Calculated properties

Crystal	Symmetry	experiment	Functional	Result
NaLi3C2O6	C2/m	-	PBEsol	ρ 2.191 g/cm^3; mean nearest-neighbour distance 1.554 Å; unit cell dimension a 9.216 Å; cell length b 4.875 Å; unit cell dimension c 5.577 Å; conventional unit-cell parameter β 97.63 °
Al₂Li₂SSe₃	Pm	-	PBE	ρ 3.036 g/cm^3; mean nearest-neighbour distance 2.323 Å; unit cell dimension a 6.873 Å; cell length b 3.971 Å; unit cell dimension c 7.127 Å; conventional unit-cell parameter β 108.7 °
EuAg2Au3	P6/mmm	-	PBEsol	ρ 13.10 g/cm^3; mean nearest-neighbour distance 2.847 Å; unit cell dimension a 5.535 Å; unit cell dimension c 4.581 Å; average distance from Au to its 6 nearest neighbors 2.776 Å; average distance from Ag to its 6 nearest neighbors 2.793 Å
Na6AsPS4Se4	P1	-	PBEsol	ρ 3.160 g/cm^3; mean nearest-neighbour distance 2.449 Å; unit cell dimension a 7.093 Å; cell length b 7.124 Å; unit cell dimension c 7.157 Å; average distance from P to its 4 nearest neighbors 2.149 Å
Sn2SiGeO8	Pm	-	PBE	ρ 6.033 g/cm^3; mean nearest-neighbour distance 1.918 Å; unit cell dimension a 4.555 Å; cell length b 3.042 Å; unit cell dimension c 9.261 Å; conventional unit-cell parameter β 90.52 °
ClEu₄F₇	P-43m	-	PBEsol	ρ 6.248 g/cm^3; mean nearest-neighbour distance 2.519 Å; unit cell dimension a 5.909 Å; average distance from F to its 4 nearest neighbors 2.543 Å; average distance from Cl to its 4 nearest neighbors 2.683 Å
D019 lanthanum trialuminide	-	density 4.12 g/cm³ (X-ray density), a = 6.667, c = 4.616 Å (hexagonal, precipitate in Ti alloy)	PBEsol	ρ 4.212 g/cm^3; mean nearest-neighbour distance 2.872 Å; unit cell dimension a 6.611 Å; unit cell dimension c 4.580 Å; average distance from La to its 12 nearest neighbors 3.255 Å
Al₄AsB₄P₅Sb₂	P1	-	PBEsol	ρ 3.731 g/cm^3; mean nearest-neighbour distance 2.121 Å; unit cell dimension a 6.397 Å; cell length b 6.979 Å; unit cell dimension c 7.442 Å; average nearest-neighbor distance for arsenic atoms 2.078 Å
Cs2Ge2ICl2Br3	P1	-	LDA	ρ 4.484 g/cm^3; mean nearest-neighbour distance 2.779 Å; unit cell dimension a 5.308 Å; cell length b 5.577 Å; unit cell dimension c 10.62 Å; average nearest-neighbor distance for chlorine atoms 2.402 Å
potassium metasilicate	Cmcm	K2SiO3 (phase not stated): density 2.27 g/cm³	PBEsol	ρ 3.051 g/cm^3; mean nearest-neighbour distance 2.044 Å; unit cell dimension a 9.749 Å; cell length b 6.884 Å; unit cell dimension c 5.004 Å; average distance from Si to its 5 nearest neighbors 1.752 Å
AlInO₈Sc₂Zn₂	Cm	-	PBEsol	ρ 4.912 g/cm^3; mean nearest-neighbour distance 1.977 Å; unit cell dimension a 17.52 Å; cell length b 3.314 Å; unit cell dimension c 5.751 Å; conventional unit-cell parameter β 96.70 °
Ge₄Pd₃Pt	Cmc2₁	-	r2SCAN	ρ 10.31 g/cm^3; mean nearest-neighbour distance 2.491 Å; unit cell dimension a 7.231 Å; cell length b 12.45 Å; unit cell dimension c 5.761 Å; average distance from Ge to its 8 nearest neighbors 2.682 Å
BiLi₄S₈SbSc₂	P-1	-	PBEsol	ρ 3.882 g/cm^3; mean nearest-neighbour distance 2.616 Å; unit cell dimension a 6.428 Å; cell length b 7.518 Å; unit cell dimension c 7.618 Å; average distance from Bi to its 6 nearest neighbors 2.755 Å
Ge₂Si₆Ta₂VW	I4mm	-	PBEsol	ρ 8.931 g/cm^3; mean nearest-neighbour distance 2.619 Å; unit cell dimension a 4.585 Å; unit cell dimension c 16.11 Å; average distance from W to its 10 nearest neighbors 2.649 Å; average distance from V to its 10 nearest neighbors 2.638 Å
GeN₄Sn₂	P2₁/m	-	r2SCAN	ρ 5.723 g/cm^3; mean nearest-neighbour distance 1.920 Å; unit cell dimension a 8.539 Å; cell length b 3.309 Å; unit cell dimension c 8.608 Å; conventional unit-cell parameter β 119.1 °
Al₂N₅Sc₃	Immm	-	PBEsol	ρ 4.258 g/cm^3; mean nearest-neighbour distance 2.106 Å; unit cell dimension a 3.034 Å; cell length b 4.389 Å; unit cell dimension c 15.16 Å; average distance from Al to its 6 nearest neighbors 2.107 Å
S₄SeTeZn₆	R3	-	PBEsol	ρ 4.789 g/cm^3; mean nearest-neighbour distance 2.353 Å; unit cell dimension a 6.745 Å; unit cell dimension c 19.20 Å; average distance from Se to its 4 nearest neighbors 2.424 Å; average distance from Te to its 4 nearest neighbors 2.559 Å
Al₂As₂BGaSb₂	Cm	-	PBEsol	ρ 4.787 g/cm^3; mean nearest-neighbour distance 2.328 Å; unit cell dimension a 13.26 Å; cell length b 4.000 Å; unit cell dimension c 6.996 Å; conventional unit-cell parameter β 99.37 °
wulfenite (PbMoO4)	I41/a	density 6.9 g/cm³ (scheelite type, single crystal), a = 5.435, c = 12.11 Å (wulfenite)	PBE	ρ 6.525 g/cm^3; mean nearest-neighbour distance 1.932 Å; unit cell dimension a 5.509 Å; unit cell dimension c 12.31 Å; average distance from Mo to its 4 nearest neighbors 1.786 Å
Ag₈KRbSe₃Te₃	Pmm2	-	PBEsol	ρ 6.724 g/cm^3; mean nearest-neighbour distance 2.790 Å; unit cell dimension a 4.315 Å; cell length b 10.52 Å; unit cell dimension c 8.742 Å; average distance from K to its 4 nearest neighbors 3.490 Å
L10 AgAu	P4/mmm	-	PBE	ρ 14.13 g/cm^3; mean nearest-neighbour distance 2.921 Å; average distance from Au to its 12 nearest neighbors 2.937 Å; average distance from Ag to its 12 nearest neighbors 2.937 Å
NS₃Tl₃	R3m	-	PBE	ρ 6.633 g/cm^3; mean nearest-neighbour distance 2.311 Å; unit cell dimension a 9.586 Å; unit cell dimension c 6.827 Å; average nearest-neighbor distance for sulfur atoms 1.751 Å
BaCaO₁₂Sr₂Zr₄	Imm2	-	PBEsol	ρ 5.293 g/cm^3; mean nearest-neighbour distance 2.141 Å; unit cell dimension a 5.831 Å; cell length b 16.50 Å; unit cell dimension c 5.932 Å; average distance from Ba to its 12 nearest neighbors 2.951 Å
Al₃GaTe₄	I422	-	PBEsol	ρ 5.193 g/cm^3; mean nearest-neighbour distance 2.807 Å; unit cell dimension a 8.015 Å; unit cell dimension c 6.582 Å; average distance from Al to its 4 nearest neighbors 2.873 Å
BaCaNbO₆Ti	P4mm	-	PBE	ρ 5.276 g/cm^3; mean nearest-neighbour distance 2.139 Å; unit cell dimension a 4.024 Å; unit cell dimension c 8.051 Å; average distance from Ba to its 12 nearest neighbors 2.889 Å; average distance from Ca to its 12 nearest neighbors 2.815 Å
C₃Nb₂Si₂Ta₃	Imm2	-	PBEsol	ρ 10.31 g/cm^3; mean nearest-neighbour distance 2.273 Å; unit cell dimension a 3.225 Å; cell length b 4.839 Å; unit cell dimension c 16.94 Å; average distance from C to its 6 nearest neighbors 2.318 Å
SrPbO3	Cmcm	SrPbO3 (orthorhombic distorted perovskite, Pnma): density 7.79 g/cm³	PBE	ρ 7.595 g/cm^3; mean nearest-neighbour distance 2.279 Å; unit cell dimension a 3.365 Å; cell length b 11.11 Å; unit cell dimension c 8.024 Å; average distance from Pb to its 6 nearest neighbors 2.240 Å
S₃TaTeZr	Pm	-	PBE+D3(BJ)	ρ 6.267 g/cm^3; mean nearest-neighbour distance 2.542 Å; unit cell dimension a 6.107 Å; cell length b 3.519 Å; unit cell dimension c 6.116 Å; conventional unit-cell parameter β 90.88 °
Al₂As₆Ga₃Sc	P31m	-	PBEsol	ρ 4.434 g/cm^3; mean nearest-neighbour distance 2.464 Å; unit cell dimension a 7.036 Å; unit cell dimension c 6.618 Å; average distance from Al to its 4 nearest neighbors 2.442 Å; average distance from Sc to its 4 nearest neighbors 2.609 Å
AlLi₂SnSr₂	P6₃mc	-	PBEsol	ρ 3.365 g/cm^3; mean nearest-neighbour distance 3.073 Å; unit cell dimension a 5.034 Å; unit cell dimension c 15.06 Å; average distance from Sn to its 3 nearest neighbors 2.909 Å; average distance from Al to its 3 nearest neighbors 2.929 Å
MgS₈Zn₇	P3m1	-	PBE	ρ 3.729 g/cm^3; mean nearest-neighbour distance 2.363 Å; unit cell dimension a 7.742 Å; unit cell dimension c 6.335 Å; average distance from Zn to its 4 nearest neighbors 2.363 Å; average distance from Mg to its 4 nearest neighbors 2.437 Å
AlGa₂N₃	Cmc2₁	-	PBE	ρ 5.071 g/cm^3; mean nearest-neighbour distance 1.922 Å; unit cell dimension a 9.561 Å; cell length b 5.517 Å; unit cell dimension c 5.176 Å; average distance from Ga to its 4 nearest neighbors 1.972 Å